Computed values

Crystal, Symmetry, System, Functional, Result
BeCo3Si4, C2/m, -, r²SCAN, volume 11.5 Å³ per atom
Ge5ITe4, I4/mmm, -, r²SCAN+rVV10, density 6.16 g/cm³; energy above competing phases 164 meV/atom; cohesive energy 3.11 eV/atom; states at Fermi level 0.49 per eV per atom
CdZnAs4, F222, "temperature: 600, bands: hse06, carriers: electrons, doping: 19", perturbation theory (r²SCAN), "electronic permittivity, as AMSET was given it 13.4"
Mg23NaSr6, Fm-3m, -, r²SCAN, net magnetic moment 0.00 μB per atom
As2KLiZn2, P-3m1, -, r²SCAN+rVV10, formation energy -0.57 eV per atom
GaSSi, R-3m, "start: r²SCAN, carriers: electrons", "G0W0@r²SCAN, with spin-orbit coupling where it matters, averaged at 300 K, over all directions", mean electron mass by G0W0 0.22 mₑ
IrNb6Si, Pmna, (012)-oriented surface, r²SCAN, surface energy 2.52 J/m²
BaBiHfS6Sc, Pc, -, HSEsol, static dielectric constant 31.4
MgO4Sc2, Fd-3m, "temperature: 300, grain: 1000", r²SCAN, lattice thermal conductivity in its best direction at 300 K by the Boltzmann equation in r2SCAN 23.01 W/(m K); mean lattice thermal conductivity with one isotope of each element at 300 K by the Boltzmann equation in r2SCAN 23.29 W/(m K); share of the heat-carrying phonons' scattering that is by four-phonon collisions at 300 K by the Boltzmann equation in r2SCAN 3.3 %; free path beyond which half of the heat is carried at 300 K by the Boltzmann equation in r2SCAN 114.3 nm; lattice thermal conductivity along a at 300 K by the Boltzmann equation in r2SCAN 23.01 W/(m K); lattice thermal conductivity along b at 300 K by the Boltzmann equation in r2SCAN 23.01 W/(m K)
Ti5Cu4B8, Immm, -, "r²SCAN, Reuss's bound at 300 K", Reuss bulk modulus at 300 K by r2SCAN 201.4 GPa
Fe3Mn5Si16, Cm, -, r²SCAN+DMFT at 600 K with a fixed double counting, "weight of the conductivity under 0.5 eV by DMFT, as a share of the bands' 63 %; absorption coefficient at 5000 nm by DMFT 12.9 per μm; reflectance at 5000 nm by DMFT 68 %"
AuIn5Te8, P-42m, "temperature: 600, bands: hse06, carriers: holes, doping: 19", "AMSET without the carriers' screening of phonons (r²SCAN's bands fitted to HSE06's, with spin-orbit coupling)", mobility of holes at 600 K by AMSET 22 cm²/(V s); mobility of holes at 600 K by AMSET along the second-best axis 26 cm²/(V s); share of polar phonons in the pure crystal's scattering of holes at 600 K 89 %; rate at which polar phonons scatter holes in the pure crystal at 600 K 106.9 per ps; mobility with 10¹⁹ holes per cm³ at 600 K by AMSET 18 cm²/(V s); conductivity with 10¹⁹ holes per cm³ at 600 K by AMSET 28 S/cm
Cu2O11Ta4, C2/c, temperature: 300, Boltzmann equation in the hybrid HSE06, "mean lattice thermal conductivity in HSE06 at 300 K 2.56 W/(m K); mean width of the phonons, as a share of their frequency, in HSE06 at 300 K 3.0 %; share of the lattice thermal conductivity that is tunnelling between modes at 300 K by the Boltzmann equation in HSE06 25.23 %"
Li5Au5Sb, P3m1, -, r²SCAN+rVV10, calculated band gap 0.00 eV
CaN2O2Zr2, R-3m, -, rev-vdW-DF2, net magnetic moment 0.00 μB per atom
AlCu5Zn4, R-3m, -, r²SCAN, shear modulus 46 GPa; Young's modulus 123 GPa